First-principles data

1. tetragonal RaAu2I6 [I4/mmm, #139]: PBEsol (remark: without LO-TO splitting) top zone-centre optical mode 177 cm⁻¹
2. monoclinic ordered TiSe1.75S0.25 [Cm, #8]: r2SCAN+rVV10 ρ_calc 4.859 g/cm3, mean nearest-neighbor separation 2.514 Å, a 25.47 Å, cell parameter along the b axis 3.520 Å, lattice parameter c 6.092 Å, β angle of the conventional unit cell 103.8 deg